Computed values

## Tl4TeCl2 (I-42d)
r²SCAN+rVV10 results
elastic shear modulus: 10 GPa
modulus of elasticity: 26 GPa